{"formula": "LaAlO3 (amorphous)", "case": "one H2O molecule", "xc": "r2SCAN+rVV10", "remark": "not checked against measurements; a learned potential made the glass; for the intact gas, which may also react with the glass; in some cells a lower site may be missing, or a structure isn't fully relaxed", "solution energy at the lowest site (from the free gas, negative if bound, median over 5 cells) [eV]": -1.06, "solution energy at the lowest site with zero-point energy (from the free gas, negative if bound, median over 5 cells) [eV]": -0.95}
{"formula": "polar orthorhombic (Pca21) ZrO2 with Gd on 12.5% of the cation sites and compensating vacancies on 3.12% of the O sites", "case": "(001)-oriented film, ε = +2% (biaxial), one Zr28Gd4O62 special quasirandom structure, monodomain, x1 along the long cell axis, x3 along P referenced to fluorite", "xc": "DFT-LDA", "remark": "not checked against measurements; a more distorted form of the stress-free polar phase is lower", "piezoelectric constant d33,f of a clamped film (along its normal) [pm/V]": -5.56}
{"formula": "the gas-phase silylation Ta(CH3)3Cl2 + Si2H6 → Ta(SiH3)(CH3)2Cl2 + SiH3CH3", "xc": "ωB97X-D3(BJ)", "reaction entropy at 298 K and 1 bar [J/(mol K)]": 9.5, "zero-point contribution to the reaction enthalpy [kJ/mol]": 2.7}
{"formula": "α-cristobalite SiO2(101) surface with 4.9 single silanol groups per nm²", "case": "band of the bend of OH bonded to Si (mixed with the Si-O stretch of OH bonded to Si; motion of the slab's own bonds; the higher in wavenumber of 2 such; 2 modes per cell) at the reacting site after the step O-SiMe3* + MoO2Cl2 → O-MoO2Cl* + SiMe3Cl (earlier: SiMe3(NMe2) binds at O-H and loses NMe2 as HNMe2), simulation cell of 1.6 nm²", "xc": "r2SCAN+rVV10", "remark": "the product may have lower forms", "share of the named motion in the band [%]": 44}
{"formula": "In-Ga-O in the amorphous phase (In:Ga at. ratio 2:1)", "case": "O atom (bonded to 3 In and 1 Ga; 3.55 Å from the defect) at an O vacancy (charge 0; the missing O was bonded to 2 In and 1 Ga; nearest metals Ga at 1.6 Å, In at 1.9 Å, In at 2.6 Å, Ga at 3.1 Å and In at 3.6 Å)", "xc": "HSE06 on r2SCAN geometries", "remark": "such values missed their lab check; a learned potential made the glass", "quadrupole coupling C_Q of ¹⁷O [MHz]": -2.19}
{"formula": "Fe on In's site near the interface of amorphous HfO2 on amorphous In3GaZn2O8", "case": "0.7 Å into the amorphous In3GaZn2O8 from interface 2, at a site bonded to 6 O, Fermi level at the VBM of amorphous In3GaZn2O8, against bcc Fe and tetragonal In", "xc": "HISS", "remark": "one site in one model; includes a wider rearrangement of the stack; a hybrid's energy for a metal is a doubtful reference; not checked against measurements", "formation energy (charge +1) [eV]": -1.24}
{"formula": "amorphous SiOCN with 11 at.% H (Si40O40N18C10H14 model)", "case": "reaction Si-O + HBr → Si-Br + H-O of one molecule with one Si-O bond, one 1.67 Å bond chosen for a low-energy final state, first coordination shell 3 O + 1 C around the attacked Si and 2 Si around the leaving O, whose bond angle is 153°", "xc": "r2SCAN+rVV10", "remark": "barely checked against measurements; the glass is a bond-switching model; probably about 0.2 eV too low, to judge by coupled cluster on molecules", "transition-state energy (relative to the free gas and the empty glass) [eV]": 1.01, "activation barrier (from the molecule's lowest state beside the bond) [eV]": 1.59}
{"formula": "hexagonal La2O3", "sg": "P-3m1", "case": "Pt(i), in the energetically most favorable arrangement on its migration route", "xc": "hybrid DFT (HSE06)", "remark": "a rival form or path lies close; not checked against measurements", "lowest principal value of the elastic dipole (positive if it expands the crystal) (charge 0) [eV]": 12.7, "middle principal value of the elastic dipole (positive if it expands the crystal) (charge 0) [eV]": 16.5, "highest principal value of the elastic dipole (positive if it expands the crystal) (charge 0) [eV]": 29.9}
{"formula": "oxygen outdiffusion at the iridium (111) surface", "case": "most weakly bound atom of a 15.5 atoms/nm² O adlayer (9 per cell), the rest remaining adsorbed, from its most stable site at a depth of 2.15–4.3 Å to its most stable subsurface site within 2.15 Å of the surface", "xc": "rev-vdW-DF2 + harmonic transition-state theory", "remark": "not checked against measurements; a lower route may have been missed; the saddle leads to a state with a displaced host atom", "log10 of the rate constant in s⁻¹ (200 °C)": -12.8, "log10 of the rate constant in s⁻¹ (300 °C)": -8.2, "log10 of the rate constant in s⁻¹ (400 °C)": -5.1}
{"formula": "bare Rh(111) surface", "case": "band of the C-H stretch of CH3 bonded to two Rh (the lower in wavenumber of 2 such; one mode per cell) at the reacting site after the step OMe* → O* + CH3* (earlier: OMe is adsorbed alone), simulation cell of 1.0 nm²", "xc": "r2SCAN+rVV10", "remark": "not checked against measurements; the product may have lower forms", "infrared intensity (per cell, field normal to the surface) [km/mol]": 1.4}
{"formula": "substitutional Co on Si sites at the Σ11 (113)[1-10] symmetric tilt grain boundary of fluorite-type NiSi2", "case": "substituted for the most compressed Si atom, one solute atom per 0.72 nm² of grain boundary", "xc": "DFT (r2SCAN)", "remark": "not checked against measurements", "segregation energy from a substitutional site in bulk NiSi2 (negative if bound) [eV]": 0.32}
{"formula": "intermediate in the gas-phase ligand-exchange reaction RhCl(CO)2 + SiF4 → RhF(CO)2 + SiClF3", "case": "2S+1 = 1, both reactant-side and product-side bonds present", "xc": "PW6B95-D3(BJ)//ωB97X-D3(BJ)", "remark": "not checked against measurements", "enthalpy at 298 K relative to the separated reactants [kJ/mol]": -6.5}
{"formula": "monoclinic ZrO2", "case": "vanadium substitutional on zirconium, charge 0, spin 1/2, about C1 symmetry, nucleus: V with 6 O at 1.76 to 2.35 Å, part of the defect and with the most spin", "xc": "DD-PBE0 on HSE06 geometries", "remark": "transition-metal guests' couplings missed their lab check; the orbital term is left out, and may be large", "isotropic ⁵¹V hyperfine coupling a [MHz]": -125, "axial ⁵¹V hyperfine coupling b (A∥ = a + 2b) [MHz]": -108}
{"formula": "ordered Hf0.5Zr0.5O2", "sg": "Pc", "case": "Sr(Hf)–V(O) pair, polar orthorhombic phase, Hf and Zr in alternate (001) planes, charge +1, spin 1/2, on the O site with 2 Hf and 1 Zr at a mean 2.11 Å, about C1 symmetry, nucleus: Zr with 7 O at 2.07 to 2.26 Å, 2.07 Å from the atom with the most spin", "xc": "PBEsol on HSE06 geometries", "remark": "this charge is never the stable one; the isotropic part is numerically unsure by about 3 MHz; the isotropic part lacks core polarization", "isotropic ⁹¹Zr hyperfine coupling a [MHz]": 6.09}
{"formula": "silicon-rich hydrogenated amorphous silicon nitride (SiN:H) with 13% H (modelled as Si52N56H16)", "case": "reaction Si-Si + H2 → Si-H + H-Si of one molecule with one Si-Si bond, at one 2.37 Å bond picked as typical, with the attacked Si bonded to 2 N and 2 Si, and the leaving Si to 1 H, 2 N and 1 Si at angles of 100°, 114° and 119° to the bond", "xc": "r2SCAN+rVV10", "remark": "not checked against measurements; the glass is a bond-switching model", "energy of the molecule beside the bond before it reacts (relative to the free gas and the empty glass) [eV]": -0.11}
{"formula": "zinc-blende InP", "case": "Ga(P), energetically preferred configuration in each charge state", "xc": "DFT (r2SCAN)", "remark": "the same atoms are lower as another defect; the spin is unsure", "isotropic principal value of the elastic dipole (positive if it expands the crystal) (charge +1, Fermi level at the valence band top) [eV]": 4.9}
{"formula": "amorphous In-Ga-Zn oxide (In:Ga:Zn = 4:1:1)", "case": "O atom (bonded to 2 In and 1 Ga; 3.98 Å from the defect) at an O vacancy with one H 3.5 Å away (charge -1; as H on metal; the missing O was bonded to 2 In and 1 Ga; the metals nearest to the vacant site are In at 1.7 Å, In at 1.8 Å, In at 2.1 Å, In at 3.0 Å and In at 3.6 Å)", "xc": "HSE06 on r2SCAN geometries", "remark": "such values missed their lab check; a learned potential made the glass; it may ionize in a larger cell; metals trap two of the electrons, and in HSE06 such forms are almost never as stable as charge +1", "quadrupole coupling C_Q of ¹⁷O [MHz]": 5.20}
{"formula": "substitutional Te at one Se site next to a vacant Se site in the same Se plane of freestanding single-layer 2H-WSe2", "xc": "rev-vdW-DF2", "remark": "a lower bound, as the guest's own compounds aren't counted; not checked against measurements", "formation energy when neutral (W-rich, with Te from solid Te) [eV]": 1.99, "formation energy when neutral (Se-rich, with Te from solid Te) [eV]": 3.47}
{"formula": "Si substituting for Hf at the (-111) twin boundary in monoclinic HfO2", "case": "substituting on the most open Hf site, charge 0, one solute atom per 1.32 nm²", "xc": "DFT (r2SCAN)", "remark": "not checked against measurements", "segregation energy from a substitutional site in bulk HfO2 (negative if bound) [eV]": -1.02}
{"formula": "bare Pt(111)", "case": "surface Pt atom (bonded to 11 Pt, and to Al of the adsorbate; 2.2 Å below the adsorbate-free surface's top heavy atom; one of 3 alike) beside the adsorbed product of the step AlMe2* → AlMe* + Me* (earlier: AlMe3 monomer dissociates at its bond to Me), coverage 0.94 per nm²", "xc": "r2SCAN ΔSCF on r2SCAN+rVV10 geometries", "remark": "its lab check passed, but had no case like this; one Me had left the Al atom beforehand, which the equation doesn't show; the program warned about the relaxation's electronic state; the product may have lower forms", "core-level Pt 4f7/2 binding energy (from the Fermi level, calibrated to one measured line) [eV]": 71.12, "core-level Pt 4f7/2 binding-energy shift (relative to the substrate's own line) [eV]": 0.06, "initial-state part of the Pt 4f7/2 shift (relative to the substrate's own line) [eV]": 0.02, "final-state (screening) part of the Pt 4f7/2 shift (relative to the substrate's own line) [eV]": 0.04}
{"formula": "the reaction Hf(NH2)Cp2Cl2* → Hf(HCl)Cp2(NH)Cl* on Hf/N-terminated HfN(100)", "xc": "rev-vdW-DF2", "remark": "this method missed its lab check; an adsorbate's ring lies on the surface, and has nearly left its metal; the path's real top is probably higher; only an estimate, as no saddle converged", "activation barrier from the adsorbed reactant [eV]": 2.59}
{"formula": "monoclinic Hf0.5Zr0.5O2, space group P21/c", "case": "on a (011) polar-phase template at -3% epitaxial strain, in its own energetically favored orientation, one Hf16Zr16O64 quasirandom configuration", "xc": "HSE06 on r2SCAN+rVV10 geometries", "remark": "not checked against measurements", "highest filled level relative to the polar Pca21 film's (aligned at the anions) [eV]": -0.12, "lowest empty level relative to the polar Pca21 film's (aligned at the anions) [eV]": -0.14}
{"formula": "ferroelectric Pca2_1 HfO2(001) film sandwiched between Rh(110) electrodes under short-circuit conditions", "case": "8 cation planes thick, fcc Rh strained to fit the film, abrupt single-domain model, polarization counted from cubic fluorite, polarized from bottom to top, with one O moved from the film's outermost layer into the electrode at the bottom interface, one per 79 Å², neutral cell, planes counted from the interface that the polarization points away from", "xc": "r2SCAN+rVV10", "remark": "not checked against measurements", "defect-induced band shift relative to the Fermi level in cation plane 7 [eV]": -0.03, "defect-induced band shift relative to the Fermi level in cation plane 8 [eV]": -0.01}
{"formula": "gas-phase adduct of GaClF2 with HCl preceding protonolysis to GaCl2F and HF", "case": "multiplicity = 1", "xc": "ωB97X-D3(BJ)", "Ga-F distance (bond that the reaction breaks) [Å]": 1.76, "Ga-F Mayer bond order (bond that the reaction breaks)": 0.95, "H-Cl distance (bond that the reaction breaks) [Å]": 1.29, "H-Cl Mayer bond order (bond that the reaction breaks)": 0.94, "Ga-Cl distance (bond that the reaction forms) [Å]": 2.54, "Ga-Cl Mayer bond order (bond that the reaction forms)": 0.34}